Computed values

short-circuited W(110)/Hf0.5Zr0.5O2(001)/W(110) capacitor with a polar Pca2_1 film, 8 cation planes thick, ordered alloy, bcc W strained to fit the film, abrupt single-domain model, polarization counted from cubic fluorite, with 1/2 O removed and 1/2 F added for each outermost cation at its top interface, at the top electrode; PBEsol on r2SCAN+rVV10 geometries (remark: the same calculation in r2SCAN+rVV10 missed its lab check; includes any change in the interface's bonding); electron barrier change ΔΦ_n upon polarization switching (away from the electrode minus toward it) -0.54 eV
ferroelectric o-phase (Pca21) Hf0.5Zr0.5O2 (001) layer between two grounded Ti-terminated TiN (111) contacts, 8 cation planes thick, ordered alloy, at -1% biaxial strain, rock-salt TiN strained to fit the film, abrupt single-domain model, polarization counted from cubic fluorite; LDA on r2SCAN+rVV10 geometries (remark: the same calculation in r2SCAN+rVV10 missed its lab check; includes any change in the interface's bonding); electron barrier change ΔΦ_n upon polarization switching (away from the electrode minus toward it) -0.05 eV